| formula | symmetry | case | theory | remark | result |
|---|---|---|---|---|---|
| Si–N bond-breaking reaction between H₃PO₄ and SiF₃-NHSi(NH₂)₃ (silicon nitride in the cluster approximation) under aqueous conditions | - | 3 further explicit waters, etchant at 1 mol/L, associative path | LC-ωPBE-D3(BJ)/SMD//B3LYP-D4 | this method missed its lab check; the change with temperature is unreliable; ωB97M-V's Si-N barriers are far below those from measured etch rates | base-10 logarithm of the per-bond Eyring rate in s⁻¹ at 80 °C and an etchant concentration of 1 mol L⁻¹ 7.3; base-10 logarithm of the per-bond Eyring rate in s⁻¹ at 160 °C and an etchant concentration of 1 mol L⁻¹ 8.2 |
| (101) surface of α-cristobalite SiO₂ with 4.9 Q³ silanols per nm² | - | reaction O-Ta(NtBu)(NMe2)2* + NH3 → O-Ta(NtBu)(NH2)(NMe2)* + HNMe2 (co-reactant's ligand exchange; following O-H* + Ta(NtBu)(NMe2)3 → O-Ta(NtBu)(NMe2)2* + HNMe2; the grafted Ta is bonded to one O of the surface), 1.63 nm² cell | r2SCAN+rVV10 | charges from the smooth valence density | Bader atomic charge on the reacting Ta centre at the saddle point 2.56 e; Bader atomic charge on the reacting H centre at the saddle point 0.50 e |
| hydroxylated anatase TiO₂(001) at a terminal OH coverage of 4.7 nm⁻² | - | surface Ti atom (bonded to 6 O; 1.4 Å below the adsorbate-free surface's top heavy atom) beside intact adsorbed HfI4, coverage 0.78 per nm² | r2SCAN ΔSCF on r2SCAN+rVV10 geometries | its lab check passed, but had no case like this; the real surface's full reconstruction is left out; its calibration, in a metal, may not carry over; less sure, as electrons probably drifted into a level that the hole pulls down; less sure for a transition metal in a compound | Ti 2p3/2 binding energy (referenced to the vacuum level of the adsorbate-free surface, calibrated to one measured line) 462.94 eV |
| magnesium aluminium oxide | #227 | spinel structure, in tension along [111], other stresses relaxed | DFT (r2SCAN) | - | dilatation at 1% applied strain in tension 0.6 %; dilatation at 2.5% applied strain in tension 1.6 %; dilatation at 5% applied strain in tension 3.2 %; dilatation at 7.5% applied strain in tension 5.0 %; dilatation at 10% applied strain in tension 6.9 %; dilatation at 12.5% applied strain in tension 8.9 % |
| clean Ir(111) surface | - | Si atom (bonded to O and 3 C) of intact adsorbed SiMe3(OH), coverage 0.98 per nm² | RPBE ΔSCF on r2SCAN+rVV10 geometries | not checked against measurements | core-level Si 2p3/2 binding-energy shift (relative to Si bonded to O and 3 C in gaseous SiMe3(OH), after adding the adsorbate-free surface's work function) -0.11 eV |
| monolayer of AlGaSe₃ adopting the α-In₂Se₃ structure, layer sequence Se–Ga–Se–Al–Se from top to bottom | - | the polar form is the one with its fourfold metal below, in a form with sixfold metals and the middle anion centred (AbCaB), on its own relaxed lattice | DFT-PBEsol | not checked against measurements | ΔE_tot w.r.t. the polar polymorph -8.62 meV per 5-atom cell |
| the reaction Ru(C2H4)F4* → RuF4* + C2H4* on Al/Ru-terminated RuAl(110) | - | - | harmonic transition-state theory on r2SCAN+rVV10//rev-vdW-DF2 | the same calculation in rev-vdW-DF2 missed its lab check on barriers; the energy of spin polarization is rev-vdW-DF2's; only an estimate, as no saddle converged; the slab's lower magnetic state isn't used | base-10 logarithm of the forward reaction rate constant in s⁻¹ at 200 °C 5.9; base-10 logarithm of the forward reaction rate constant in s⁻¹ at 300 °C 7.3; base-10 logarithm of the forward reaction rate constant in s⁻¹ at 400 °C 8.2; log10 of the reverse reaction rate per site in s⁻¹ at unit coverages and 300 °C 2.9 |
| Al₂SbAs | #115 | interstitial cobalt atom, an ordered alloy, in the growth that favours it most, with chemical potentials relative to the elements of -0.6 eV for Co | r2SCAN+rVV10 with HSE06 band edges | a lower state may be missing; not checked against measurements | energy of formation for net charge +1 with the electron chemical potential at the VBM 1.15 eV; energy of formation for net charge -1 with the electron chemical potential at the VBM 4.24 eV; defect formation energy at mid-gap 1.81 eV |
| the reaction dmap* → CH3N(CH3)CH2C(CH3)O* + H* on Al/Ni-terminated NiAl(110) precovered with 6.4 O per nm² | - | 0.94 nm² cell, dmap: 1-dimethylamino-2-propoxide | optB88-vdW//rev-vdW-DF2 | the same calculation in rev-vdW-DF2 missed its lab check on clean surfaces' barriers; the surface itself rearranges; the layer rearranges into a higher form than its reference, and a lower one may exist; the barrier may be too high, as the path starts above the reactants' lowest state; the search may have missed a lower arrangement of the layer | activation barrier for the back reaction starting from separately adsorbed products 0.65 eV |
| gas-phase silylation Ir(EtCp)(CO)2 + SiH4 → Ir(SiH3)(CO)2 + EtCpH | - | EtCpH: 1-ethylcyclopentadiene | ωB97M-V//ωB97X-D3(BJ) | - | Eckart tunneling coefficient of the highest-lying transition state at 100 °C 1; Eckart tunneling coefficient of the highest-lying transition state at 200 °C 1; Eckart tunneling coefficient of the highest-lying transition state at 300 °C 1; Eckart tunneling coefficient of the highest-lying transition state at 400 °C 1 |
| amorphous oxide with a metal composition of In:Ga:Zn = 1:3:6 | - | H atom (neighbours Zn at 1.64 Å (which has 3 O), Zn at 1.68 Å (3 O); nearest O at 2.86 and 2.88 Å) at an O vacancy holding two H (charge +2; as one H on metal and a hydroxyl; the missing O was bonded to 4 Zn; nearest metals Zn at 1.8 Å, Zn at 2.1 Å, Zn at 2.7 Å, Zn at 2.9 Å and Ga at 3.5 Å) | DFT (r2SCAN) | such values missed their lab check, which had only other elements; a learned potential made the glass | quadrupolar coupling C_Q(²H) 0.065 MHz; quadrupolar asymmetry 0.43 |
| tungsten silicide | #139 | substitutional germanium on the tungsten site, rich limits set by the pure elements or spontaneous vacancies, ignoring other compounds | RPBE on r2SCAN geometries | not checked against measurements; may not be converged with the cell's size | heat of solution of bulk germanium at the W-rich limit 5.14 eV; heat of solution of bulk germanium at the Si-rich limit 4.23 eV |
| α-aluminum(III) oxide | #167 | interstitial copper atom, net spin 1 μB at charge 0 and 0 μB at charge -1, in a metastable form at charge 0 | DD-r2SCAN | one charge is never the lowest (negative U) | (0/1-) CTL above the VBM 7.84 eV; (0/1-) CTL below the CBM 2.31 eV |
| dimerized Ge(100)-(2×1) with one terminal Ge-H bond per dimer atom | - | etch step (*Ge)2(*GeH)Ge(NH2) + HCl(g) → (*Ge)2GeCl(NH2) + *GeH2 (HCl breaking the Ge-Ge dimer bond), 1.28 nm² cell | HSE06-D3(BJ)//r2SCAN+rVV10 with a ωB97M-V cluster correction | r2SCAN+rVV10 missed its lab check on barriers; a higher saddle may lie on the way; a proton is already shared or passed in the adsorbed state | barrier height ΔE‡ above the adsorbed pre-reaction complex 1.99 eV |
| reaction cyclo[CH(Si)CHCHCHCH]* → (Cp)* + Si* on Si-terminated HfSi(210) (axes b < c < a) | - | - | RPBE//rev-vdW-DF2 | not checked against measurements | reaction energy at infinite separation of the adsorbed species -0.85 eV |
| hafnium diboride | #191 | diffusion of interstitial iridium | RPBE on r2SCAN geometries | not checked against measurements | barrier to migration parallel to the (001) plane 4.14 eV; upper-bound activation energy for migration in three dimensions 4.44 eV; E_int − E_min, with E_int for the true interstitial and E_min for the lowest-energy form, on a host site 3.76 eV; interstitial migration energy E_m along a path that never takes a substitutional site 0.38 eV |